Computed values

At the rev-vdW-DF2 level, the saddle-point configuration for an inward F hop at the Ru(10-11) surface (F coverage 1.5 atoms/nm², between the most stable subsurface sites at depths of up to 2.15 Å and 2.15–4.3 Å) (remark: the saddle leads to a state with a displaced host atom) shows a height h of F above the top atoms of the bare surface of -2.89 angstrom, a nearest F–Ru separation of 2.02 angstrom and a net Bader charge of F of -0.68 e.
According to hybrid DFT (HSE06), H interstitial near the amorphous Y2O3/amorphous SiO2 interface (1.3 Å from interface 1 in a-SiO2, bonded to 1 O for q = +1 and to 1 Si for q = -1) (remark: one site in one model) has a spin-only total magnetic moment of the supercell, charge state -1 of 0.00 Bohr magnetons, a H–Si bond length, the shortest bond of the H atom, in charge state -1 of 1.484 angstrom and a net atomic charge on the H atom from IAO population analysis, charge state -1 of -0.20 e.
At the HSE06+D3(BJ) level, a near-interfacial O_i defect in the a-HfO2/single-layer WS2 heterostructure (0.1 Å into the monolayer WS2 from interface 1, bonded to 1 S at charge 0, bonded to 1 H + 1 Hf at charge -2) (remark: one site in one model; its depth differs with its charge; this method missed its lab check) shows a Fermi contact coupling of 17O at the atom carrying the most spin, charge state -1 of -47.9 MHz.
According to RPBE + harmonic transition-state theory on rescaled rev-vdW-DF2 geometries and vibrations, N diffusion into the Mo(111) surface (adsorbed nitrogen at 5.8 atoms per nm² (3 per cell), only the most loosely bound atom below the surface, moving from its most favorable site at most 2.15 Å deep to the most favorable one between 2.15 and 4.3 Å deep) (remark: not checked against measurements) has a lg(k/s⁻¹) at 200 °C of -2.9, a lg(k/s⁻¹) at 300 °C of -0.1 and a lg(k/s⁻¹) at 400 °C of 1.8.
According to r2SCAN+rVV10//rev-vdW-DF2, CCHCHCHCHC adsorbed on Al/Ru-terminated RuAl(110) (remark: the same calculation in rev-vdW-DF2 missed its lab check; the slab's lower magnetic state isn't used) has a ΔEf [CH4(g)/H2(g) reference] of 6.35 eV.
At the DFT (r2SCAN) level, diffusion of the pair of substitutional Ge and a vacancy on Al sites in bulk Al3Sc (remark: this method missed its lab check) shows an activation energy for migration of 1.22 eV.
According to DFT (r2SCAN), Ge at the coincidence interface of Mo(110) with Ru(0001) (substituting on the most compressed Mo site, one solute atom per 1.05 nm², matched at 15:16 surface cells, rotated by 24.7°, Ru strained by 3% and 0.9%) (remark: not checked against measurements; an idealized interface, with no sites tried inside the Ru) has a ΔE_seg (bulk Mo substitutional reference, negative = exothermic segregation) of -0.32 eV.
At the hybrid DFT (HSE06) level, substitutional N on an O site with added H near the amorphous Al2O3/amorphous InGaZnO4 interface (6.6 Å deep in a-InGaZnO4, measured from interface 2) (remark: one site in one model; includes a wider rearrangement of the stack; an unsure charge correction; the passivant doesn't stay bonded at the defect; its depth differs with its charge; not checked against measurements) shows a reaction energy of passivation with H2 as the atomic reservoir, EF at midgap of amorphous InGaZnO4 (negative if exothermic) of -1.76 eV.
At the DFT (r2SCAN) level, an extra N atom in amorphous Ru70Ta30 (in one cell, at the highest saddle of the easiest endless path, with nearby atoms Ru 1.99, Ru 2.07, Ru 2.07, Ta 2.09, Ta 2.09, Ta 2.66 Å away) (remark: a learned potential made the glass; no mode is imaginary here, as the unstable one also moves the host) shows a vibration frequency of the softest of the three nitrogen modes in a static host of 269 cm⁻¹, a N vibrational frequency (host atoms fixed, middle of three modes) of 522 cm⁻¹ and a frequency of the highest of three localized N vibrations with the host held fixed of 581 cm⁻¹.
According to r2SCAN+rVV10, an I atom (bonded to Co and Si of the surface) of reacted HfI4 (split into HfI3 (on Co and Si) and I (on Co and Si)) on clean CoSi2(111) with the surface stacking sequence Si/Co/Si (coverage 0.91 × 10¹⁴ cm⁻²) (remark: other products may be lower) has a bond length between adsorbate I and surface Co of 2.66 angstrom, a bond length between adsorbate I and surface Si of 2.69 angstrom and a height z (z = 0 at the top heavy atom of the adsorbate-free surface) of 2.1 angstrom.
At the r2SCAN+rVV10 level, the band of the Si-H stretch of SiH bonded to three Si (2 modes per cell) at the reacting site after the step Ga(CH3)3(g) → Ga(CH3)2* + CH3* (at two bonded surface atoms (bare Si and bare Si)) on otherwise H-terminated Si(110) (A_cell = 1.3 nm²) (remark: not checked against measurements; the product may have lower forms) shows an IIR per cell (E ⊥ surface) of 20 km/mol.
At the r2SCAN + Landauer transport level, Al at the Σ3 symmetric tilt GB (coherent twin, plane (112), axis [1-10]) in bcc W (replacing W, 2.71 solute atoms per nm²) (remark: this method missed its lab check on pure metals' clean boundaries; may not be converged) shows a ΔγGB (specific resistance change from the clean GB) of 0.481 fΩ m², an AR of 1.48 fΩ m², an average reflection probability R of 55.3 % and a Landauer conductance per unit cross-sectional area of 0.3743 ×10¹⁵ S/m².
According to RPBE//rev-vdW-DF2, the reaction Al(iPr-amd)(C2H5)2* → Al(iPr-amd)(C2H5)* + C2H5* on Al-terminated NiAl(100) (iPr-amd: N,N'-diisopropylacetamidinate) has an apparent activation barrier, referenced to the gas-phase reactant of 0.82 eV.
According to r2SCAN ΔSCF, an O atom (neighbours Zn at 1.91 Å (which has 4 O), Zn at 1.93 Å (4 O), Zn at 1.96 Å (4 O); 3.11 Å from the defect) at an O vacancy (charge +2; the missing O was bonded to 2 In and 2 Zn; nearest metals Zn at 1.8 Å, In at 2.6 Å, Zn at 2.6 Å, In at 2.7 Å and In at 3.4 Å) in amorphous indium gallium zinc oxide with an atomic ratio of In:Ga:Zn = 2:1:3 (remark: not checked against measurements; a learned potential made the glass; includes a lasting rearrangement of the glass; without the cell's charged background, about 0.2 eV higher per unit of positive charge) has an EB(O 1s) − ⟨EB(O 1s, defect-free film)⟩ of -0.57 eV.
According to rev-vdW-DF2 with HSE06 band edges, silicon incorporated on the indium sublattice (Si_In) in ordered In0.5Al0.5P [P-4m2] (using elemental reference phases for the atomic chemical potentials) (remark: not checked against measurements) has a formation energy with the Fermi level at midgap of 0.32 eV and a defect charge state q (EF at midgap) of 1 e.
According to DD-RSH-CAM, La on Zr's site in HfZrO4 [P-1] (an ordered alloy) has an off-center distance of the La dopant, charge state +1 of 0.14 angstrom.
At the LAK on r2SCAN geometries level, an O atom (bonded to 2 Ga and 2 Zn at 1.86 to 2.22 Å) in amorphous Ga-Zn oxide (Ga:Zn = 1:1) (defect-free, quenched sample 7) (remark: such values missed their lab check; a learned potential made the glass) shows a ¹⁷O quadrupole coupling constant (C_Q) of -2.88 MHz.
At the rev-vdW-DF2 level, adsorbed NH reacting with adsorbed O to give adsorbed OH and adsorbed N on Si-terminated HfSi(210) (axes b < c < a) (remark: not checked against measurements) shows a reaction energy at infinite separation of the adsorbed species of 1.11 eV.
According to DFT (r2SCAN), Mg on Ga's site next to Si on Ga's site in wurtzite GaN [P63mc] (charge 0, C1 symmetry, local vibrational mode: the 3rd highest of 9, mainly a stretch of N-Si) (remark: may lie within the host's longitudinal optical band) has a harmonic vibrational frequency of 768 cm⁻¹, a harmonic wavenumber for ²⁸Si → ³⁰Si isotopic substitution at the Si atom of the defect of 763 cm⁻¹ and a harmonic wavenumber after ¹⁴N → ¹⁵N isotope substitution at an N site 1.79 Å from the defect Si atom of 754 cm⁻¹.
At the HSE06 on r2SCAN geometries level, a Ga atom (with a share of the trapped electrons; neighbours O at 1.88, 1.95 and 1.97 Å; nearest metal Zn at 2.40 Å; 5.83 Å from the defect) at interstitial H (charge -1; as a hydroxyl; nearest metals Zn at 2.2 Å, Zn at 2.4 Å, Zn at 2.5 Å, Zn at 2.6 Å and Zn at 2.7 Å) in amorphous gallium-zinc oxide (1:2 Ga:Zn) (remark: such values missed their lab check; a learned potential made the glass; metals trap two of the electrons, and in HSE06 such forms are almost never as stable as charge +1; includes a lasting rearrangement of the glass) shows a ⁷¹Ga QCC (C_Q) of -32.6 MHz and an electric field gradient asymmetry parameter of 0.50.
According to rev-vdW-DF2, an ordered monolayer of the thiol C12H23F3S (R-SH → RS* + ½ H2, R = 12,12,12-trifluorododecyl) on clean platinum (111) surface (3.75 molecules/nm², 1 per cell) (remark: this kind of calculation missed its lab check; such changes were mostly too negative) has a Φ_coated − Φ_uncoated of -1.02 eV.
According to LAK with a full core hole on r2SCAN geometries, an O atom (of a hydroxyl; neighbours In at 2.20 Å (which has 6 O), In at 2.21 Å (5 O); H at 1.002 Å; 1.0 Å from the defect) at interstitial H (charge +1; as a hydroxyl; nearest metals In at 2.4 Å, In at 2.6 Å, Ga at 3.0 Å, In at 3.1 Å and In at 3.3 Å) in amorphous In-Ga-Zn oxide (In:Ga:Zn = 3:2:1) (1 eV broadening, energy scale calibrated to ZnO's measured peak) (remark: not checked against measurements; a learned potential made the glass) has a peak absorption cross section at the oxygen K edge (1st peak out of 3) of 0.89 Mb, an absolute height of the 2nd of 3 peaks in the oxygen K-edge absorption spectrum of 0.84 Mb and a σ_peak (O K-edge XAS, peak 3 of 3) of 1.23 Mb.
According to r2SCAN+rVV10, the reaction Zn(C2H5)2(g) → ZnC2H5* + C2H5* (dissociative adsorption; ZnC2H5 goes to the P atom and C2H5 to the Ga atom) at two bonded surface atoms (bare Ga and bare P) on clean GaP(110) surface (lateral cell size 1.25 nm²) has an outward dipole moment change of the cell, from the pre-step surface to the adsorbed products of 0.28 e Å.
According to rev-vdW-DF2, the band of the Si-O stretch of O bonded to Ga and Si (mixed with the Ga-O stretch of O bonded to Ga and Si; one mode per cell) at the reacting site after the step O-H* + SiMe3(NMe2) → O-SiMe3* + HNMe2 on GaAs(110) with 1 ML OH atop surface Ga and 1 ML H atop surface As (one per site) (A_cell = 1.4 nm²) (remark: the product may have lower forms) has a harmonic frequency of 910 cm⁻¹.